{"compound": "Cu substituting for Rh at the Σ3 (112)[1-10] symmetric tilt grain boundary in CsCl-type RhAl", "system": "substituting for Rh 1.4 Å from the boundary plane, one solute atom per 0.87 nm²", "method": "DFT-r2SCAN", "remark": "not checked against measurements", "impurity segregation energy with respect to a substitutional lattice site in bulk RhAl (negative if bound) [eV]": -0.75}